{"formula": "IrRh₂Mg₃Y₃", "sg": "P6̄2m", "case": "193Ir Mössbauer effect", "xc": "r2SCAN meta-GGA", "quadrupole splitting (QS) at the Ir site [mm/s]": 0.58, "Vzz(Ir) [×10²¹ V/m²]": 3.74, "Ir quadrupolar asymmetry parameter ηQ": 0.00}
{"formula": "MgS₂O₇ (magnesium pyrosulfate)", "sg": "P1̄", "case": "300 K", "xc": "r2SCAN meta-GGA", "phonon frequency below which 90% of the heat is carried [cm⁻¹]": 178}
{"formula": "Sn₂AuPdBa", "sg": "P4/nmm", "case": "197Au Mössbauer effect", "xc": "r2SCAN meta-GGA", "quadrupole splitting (QS) at the Au site [mm/s]": -0.19, "Vzz(Au) [×10²¹ V/m²]": -1.82, "Au quadrupolar asymmetry parameter ηQ": 0.00}
{"formula": "SbTe", "sg": "P3̄m1", "case": "valence-band holes", "xc": "HSE06 with spin–orbit coupling", "Seebeck coefficient (1e+21 cm⁻³ doping, 900 K) [μV/K]": 53}
{"formula": "Zn₆Pt₃Ba₂", "sg": "P6̄2m", "xc": "r2SCAN meta-GGA", "Vzz(Pt) [×10²¹ V/m²]": -20.2, "Pt quadrupolar asymmetry parameter ηQ": 0.26}
{"formula": "AgIn(SO4)2", "sg": "C2/m", "case": "O vacancy, site 4i at 0.27 0 0.11", "xc": "DD-RSH-CAM", "remark": "further charges may be stable", "(+2/0) level relative to the valence band maximum [eV]": 2.68, "(+2/0) level's depth below the conduction band minimum [eV]": 4.41}
{"formula": "zinc-blende GaN", "sg": "F-43m", "case": "Ga on N's site", "xc": "r2SCAN with HSE06 band edges", "remark": "further charges may be stable", "Franck–Condon shift for electron capture at charge +2 [eV]": 0.49, "PL band maximum ħω_max for radiative capture of a CBM electron in charge state +2 [eV]": 1.11}
{"formula": "ZnCo₂V", "sg": "P4/mmm", "xc": "r2SCAN with spin–orbit coupling", "anisotropy constant K [MJ/m³]": -0.21, "magneto-crystalline anisotropy energy E_MCA [meV per magnetic atom]": -0.031}